{"formula": "O vacancy near the interface of amorphous HfO2 on monolayer MoS2", "case": "4.3 Å from interface 2 in a-HfO2, coordinated by 4 Hf", "xc": "HISS", "remark": "one site in one model; shallow levels aren't counted; includes a wider rearrangement of the stack; a lower structure may be missing", "charge state stable throughout the bandgap of single-layer MoS2 [e]": 2}
{"formula": "an O vacancy near the interface of amorphous Al2O3 on monolayer MoS2", "case": "4.8 Å into the amorphous Al2O3 from interface 2, at a site bonded to 3 Al", "xc": "r2SCAN+rVV10", "remark": "one site in one model; shallow levels aren't counted; a lower structure may be missing", "charge state stable throughout the bandgap of single-layer MoS2 [e]": 2}